Computed values

- Cr2FeC [Pnma]: DFT (PBE) ρ_calc 7.51 g/cm^3, energy above the convex hull of competing phases 29 meV atom⁻¹, cohesive energy (E_coh) 5.31 eV/atom, D(E_F) 0.90 per eV per atom
- α-NaMnO2: r2SCAN+U ρ_calc 4.23 g/cm^3, energy above the convex hull of competing phases -70 meV atom⁻¹; vs measured: NaMnO2 (β, Pmmn): density 4.2 g/cm³
- Na2Mn3Cl8 [R-3m]: r2SCAN+U ρ_calc 2.61 g/cm^3, energy above the convex hull of competing phases 0 meV atom⁻¹
- Sr2RhSbO6 [P21/c]: r2SCAN+rVV10 ρ_calc 6.60 g/cm^3, energy above the convex hull of competing phases 13 meV atom⁻¹, cohesive energy (E_coh) 5.17 eV/atom
- NaBrF2 [R-3m]: r2SCAN+rVV10 ρ_calc 3.32 g/cm^3, energy above the convex hull of competing phases 48 meV atom⁻¹, cohesive energy (E_coh) 2.90 eV/atom
- NbNiSi [Pnma]: r2SCAN meta-GGA ρ_calc 7.43 g/cm^3, cohesive energy (E_coh) 6.01 eV/atom, D(E_F) 0.61 per eV per atom
- TlTe [R3m]: r2SCAN+rVV10 ρ_calc 7.42 g/cm^3, energy above the convex hull of competing phases 161 meV atom⁻¹, cohesive energy (E_coh) 2.54 eV/atom, D(E_F) 0.08 per eV per atom; vs measured: TlTe (tetragonal, I4/mcm): density 8.42 g/cm³
- Co2Pt [Cmcm]: DFT (PBE) ρ_calc 13.68 g/cm^3, energy above the convex hull of competing phases 22 meV atom⁻¹, cohesive energy (E_coh) 5.26 eV/atom, D(E_F) 0.72 per eV per atom
- KLaAl4Si4 [P-3m1]: r2SCAN meta-GGA ρ_calc 2.86 g/cm^3, energy above the convex hull of competing phases -3 meV atom⁻¹, cohesive energy (E_coh) 4.06 eV/atom, D(E_F) 0.19 per eV per atom
- ordered Rb0.5K0.5BiO2 [C2]: r2SCAN meta-GGA ρ_calc 6.20 g/cm^3, cohesive energy (E_coh) 3.66 eV/atom
- MgNiPt2 [I4/mmm]: DFT (PBE) ρ_calc 13.46 g/cm^3, energy above the convex hull of competing phases 59 meV atom⁻¹, cohesive energy (E_coh) 4.78 eV/atom, D(E_F) 1.23 per eV per atom
- WHI2 [Imm2]: r2SCAN+U+rVV10 ρ_calc 5.93 g/cm^3, energy above the convex hull of competing phases 182 meV atom⁻¹
- ReBr2Cl2 [Fdd2]: r2SCAN+rVV10 ρ_calc 5.47 g/cm^3, energy above the convex hull of competing phases 42 meV atom⁻¹, cohesive energy (E_coh) 3.32 eV/atom
- V2O5 [Fdd2]: r2SCAN meta-GGA ρ_calc 2.38 g/cm^3, cohesive energy (E_coh) 5.79 eV/atom; vs measured: V2O5 (Pmmn): density 3.35 g/cm³ (298 K); V2O5 (orthorhombic, Pmmn): cohesive energy 3802 kJ/mol (atomization energy at 0 K)
- Ag5Fe3Al2S10 [Pm]: r2SCAN meta-GGA ρ_calc 4.28 g/cm^3, energy above the convex hull of competing phases 23 meV atom⁻¹, cohesive energy (E_coh) 3.86 eV/atom
- Cs2CdCoO4 [I-4]: r2SCAN meta-GGA ρ_calc 5.28 g/cm^3, cohesive energy (E_coh) 3.66 eV/atom
- KLaAl2Si2 [P-3m1]: r2SCAN meta-GGA ρ_calc 3.10 g/cm^3, cohesive energy (E_coh) 3.93 eV/atom, D(E_F) 0.29 per eV per atom
- Li2ReO3 [R-3c]: r2SCAN meta-GGA ρ_calc 7.83 g/cm^3, energy above the convex hull of competing phases 116 meV atom⁻¹, cohesive energy (E_coh) 5.05 eV/atom
- La3Y4Th4 [I4/mmm]: r2SCAN meta-GGA ρ_calc 7.61 g/cm^3, cohesive energy (E_coh) 4.67 eV/atom
- LiMn2S4 [Fd-3m]: r2SCAN meta-GGA ρ_calc 3.26 g/cm^3, energy above the convex hull of competing phases 13 meV atom⁻¹, cohesive energy (E_coh) 3.81 eV/atom, D(E_F) 0.43 per eV per atom
- Cu2MgO4 [P42/m]: r2SCAN meta-GGA ρ_calc 4.37 g/cm^3, cohesive energy (E_coh) 4.13 eV/atom
- Mo2P2O7 [C2/m]: r2SCAN+U ρ_calc 4.04 g/cm^3, energy above the convex hull of competing phases 155 meV atom⁻¹
- NaBe4O4 [P-6m2]: r2SCAN+rVV10 ρ_calc 1.26 g/cm^3, energy above the convex hull of competing phases 269 meV atom⁻¹, cohesive energy (E_coh) 5.54 eV/atom, D(E_F) 0.11 per eV per atom
- ScCrHfO5 [Cc]: DFT (PBE) ρ_calc 6.45 g/cm^3, cohesive energy (E_coh) 6.73 eV/atom